First-principles data

Q: What does r2SCAN+rVV10 give for the reaction O-H* + Ru(C6H6)(chd) → O-Ru(C6H6)(chd·H)* (Ru(C6H6)(chd) = (benzene)(1,3-cyclohexadiene)ruthenium) on (0001) surface of β-Si3N4 with 6.0 OH and 6.0 NH groups per square nanometre (1.50 nm² supercell) (remark: the slab has a lower form)?
A: The length of the new H-C bond in the product is 1.09 Å and the length of the new Ru-O bond in the product is 2.35 Å.